Calculated properties

At the r²SCAN+rVV10 with HSE06 band edges level, F-43m GaAs(111)B on R3m Sb2TeSe2(0001) shows a valence band offset ΔE_v (positive if lower in Sb2TeSe2) of 0.990 eV and a conduction band offset ΔE_c (positive if lower in Sb2TeSe2) of 1.79 eV.
At the r2SCAN meta-GGA level, the (102) surface of ZnBe3O4 (I-42m) shows an E_surf of 1.3 J/m2.
At the r²SCAN+rVV10 level, Fm-3m Au(111) on 4H SiC(11-20), fit 2 shows a closest atomic contact across the interface of 2.19 Å and a dipole potential step across the interface of 0.271 eV.
At the r²SCAN+rVV10 level, Al2Si8C9O (Cm) shows a volume of 10 Å3/atom.
According to r²SCAN+rVV10 with HSE06 band edges, the Ta(110)/HfO2(001) (tetragonal zirconia structure) interface has a φ_Bn of 1.63 eV.
According to r²SCAN+rVV10, P6/mmm ScB2(0001) on Fm-3m HfO2(111), fit 2 (remark: this method failed a lab check: work of separation) has an interfacial work of separation of 1.93 J/m2.
According to r²SCAN+rVV10, a film of P6_3/mmc Ta2GaC(0001) on R-3c GaF3(0001), coincidence cell 2 has a closest atomic contact across the interface of 1.93 Å and a dipole potential step across the interface of -2.48 eV.
At the r²SCAN+rVV10 level, a film of P2_1/c Ba3As14(011) on I4_1/a SrAu2O4(112) shows an interfacial work of separation of 1.58 J/m2, a closest atomic contact across the interface of 1.68 Å and a dipole potential step across the interface of -1.34 eV.
At the r²SCAN+rVV10 level, a film of P4_2/mnm ZnF2(110) on I-42d AgInTe2(001), coincidence cell 2 shows an interfacial work of separation of 0.686 J/m2, a closest atomic contact across the interface of 2.16 Å and a dipole potential step across the interface of 0.206 eV.
At the r²SCAN+rVV10 level, a film of P4/mmm CoPt(001) on Fm-3m SrS(100) (remark: this method failed a lab check: work of separation) shows an interfacial work of separation of 1.23 J/m2.
At the r²SCAN+rVV10 with HSE06 band edges level, a Fm-3m SrF2(111)/F-43m BeTe(111)B stack, coincidence cell 2 shows a valence band offset ΔE_v (positive if lower in BeTe) of -5.23 eV and a conduction band offset ΔE_c (positive if lower in BeTe) of 1.46 eV.
According to r²SCAN+rVV10 with HSE06 band edges, P3221 SiO2(10-10) on R-3c Ga2O3(01-12) has a valence band offset ΔE_v (positive if lower in Ga2O3) of -0.537 eV and a conduction band offset ΔE_c (positive if lower in Ga2O3) of 2.69 eV. As measured, the interface of Ga2O3 with SiO2 has a valence band offset of 1.2 eV (Ga2O3's edge is the higher, XPS). As measured, the interface of Ga2O3 with SiO2 (amorphous) has a conduction band offset of 3.76 eV (SiO2's edge is the higher, film, ALD SiO2 on (-201) Ga2O3 crystal, Fowler-Nordheim tunnelling).
According to r²SCAN+rVV10 with HSE06 band edges, Fm-3m CdF2(111) covered by Pmmn RuB2(110) (remark: this method failed a lab check: a barrier's change between two metals on one substrate) has a φ_Bn of 0.662 eV and a φ_Bp of 4.56 eV.
According to r²SCAN+rVV10, a film of Fm-3m Au(100) on P4/nmm LaOCl(001) has a closest atomic contact across the interface of 2.84 Å and a dipole potential step across the interface of 0.615 eV.
According to r²SCAN+rVV10, Fm-3m MgO(100) on F-43m GaSb(110) has an interfacial work of separation of 0.274 J/m2, a closest atomic contact across the interface of 3.25 Å and a dipole potential step across the interface of -0.278 eV.
According to r²SCAN+rVV10, a film of R-3c TeO3(0001) on P6_3/mmc WS2(0001) has an interfacial work of separation of 0.693 J/m2, a closest atomic contact across the interface of 1.49 Å and a dipole potential step across the interface of 1.48 eV.